DFT results

sodium silver phosphide Na₂AgP (space group Cmcm, #63)
functional: strained cells' stresses (r2SCAN)
longitudinal modulus, as AMSET was given it: 60 GPa

Mg₆Cd₃Tl intermetallic (space group P2₁/m, #11)
functional: r2SCAN
net moment: 0.00 μB/atom

copper vanadium oxide CuV₆O₁₅ (space group P1, #1)
functional: r2SCAN+U
volume: 11.9 Å³/atom

Co4GeB (space group Pnma)
functional: r2SCAN
density: 8.60 g/cm³
energy above competing phases: 83 meV/atom
cohesive energy: 4.88 eV/atom
states at Fermi level: 0.49 per eV per atom

Ag₂TeSe₂ (201̄) (space group C2/m, #12)
functional: r2SCAN+rVV10
surface energy: 0.41 J/m2

ilmenite-type TiSnO₃ (space group R3̄, #148)
functional: r2SCAN's bands fitted to HSE06's (with spin-orbit coupling)
band gap of the bands used, in HSE06 with spin-orbit coupling: 1.85 eV

manganese cobalt silicide Mn₅Co₆Si (space group Immm, #71), (123) face
functional: r2SCAN
surface energy: 2.45 J/m2

ZnBeSi₂N₄ (112) (space group I4̄, #82)
functional: r2SCAN
remark: may be polar
surface energy: 3.01 J/m2

thiospinel CuIr₂S₄ (space group Fd3̄m, #227)
functional: r2SCAN+rVV10
bulk modulus: 131 GPa

cobalt scandium chloride CoSc₇Cl₁₂ (space group R3̄, #148)
functional: HSE06
calculated band gap: 0.58 eV

Mg2InSbO6 (space group R3), temperature: 300, grain: 20
functional: r2SCAN
lattice thermal conductivity in its best direction at 300 K by the Boltzmann equation in r2SCAN: 10.53 W/(m K)
mean lattice thermal conductivity with one isotope of each element at 300 K by the Boltzmann equation in r2SCAN: 10.36 W/(m K)
share of the heat-carrying phonons' scattering that is by four-phonon collisions at 300 K by the Boltzmann equation in r2SCAN: 4.0 %
free path beyond which half of the heat is carried at 300 K by the Boltzmann equation in r2SCAN: 86.6 nm
lattice thermal conductivity along a at 300 K by the Boltzmann equation in r2SCAN: 10.20 W/(m K)
lattice thermal conductivity along b at 300 K by the Boltzmann equation in r2SCAN: 10.20 W/(m K)

sodium copper iron oxide Na₃CuFe₂O₆ (space group C2/m, #12)
functional: r2SCAN+U
largest atomic moment: 4.00 μB
magnetisation: 0.00 T
lead of parallel spins over the best other order: -7 meV per magnetic atom

Ca2Ni2Cu (space group Immm), (013) surface, no spin
functional: r2SCAN+rVV10
surface energy: 1.17 J/m2

yttrium gold silicide YAuSi (space group P6₃/mmc, #194)
functional: r2SCAN
energy of formation: -0.92 eV/atom

Ga2SiSe (space group I-42d)
functional: r2SCAN
lattice thermal conductivity in its best direction at 300 K by the Boltzmann equation in r2SCAN: 11.83 W/(m K)

orthorhombic dicalcium silicide
functional: r2SCAN+rVV10
shear modulus: 25 GPa
Young's modulus: 61 GPa

Y6C2N (space group C2/m), (100) surface
functional: r2SCAN+rVV10
surface energy: 1.14 J/m2

RbMoSbO₆ (space group Imma, #74)
functional: r2SCAN
electronic permittivity by r2SCAN: 4.63

Li5BiS4 (space group P2/m), temperature: 900, bands: hse06, carriers: electrons, doping: 19
functional: phonons at Γ and the response to a field (r2SCAN)
static permittivity, as AMSET was given it: 33.6
polar phonon's effective energy: 35 meV

barium manganese oxide Ba₂MnO₃ (space group C2/c, #15)
functional: r2SCAN+U
remark: without LO-TO splitting
top optical phonon: 591 cm-1

TaGeSi (space group P3₂12, #153)
functional: r2SCAN
shear modulus: 136 GPa
Young's modulus: 326 GPa

indium chromium selenide InCr₄Se₈ (space group F4̄3m, #216)
functional: r2SCAN
density: 5.32 g/cm³
energy above competing phases: -1 meV/atom
cohesive energy: 3.59 eV/atom
states at Fermi level: 0.61 per eV per atom

potassium silver phosphide K₂AgP (space group Cmcm, #63)
functional: HSE06
calculated band gap: 1.83 eV

Sn₂SeS (110) (space group P2₁/m, #11)
functional: r2SCAN+rVV10
surface energy: 0.39 J/m2